compound & system & theory & remark & mean ΔE_rxn from zero up to this coverage [eV] \\
\hline
Al(110) + 6.7 O/nm² (adsorbed on the bare surface) & reaction H2O(g) → O(surface) + H2(g), 0.90 nm² surface cell & RPBE//r²SCAN+rVV10 & r2SCAN+rVV10 missed its lab check; a rebuilt layer, which a real surface needn't reach & -1.72 \\